Computed values

Q: What does PBEsol give for the (0 1 0) surface of sinoite (disilicon dinitride oxide) (5.5 Å film)?
A: The calculated band gap is 2.91 eV.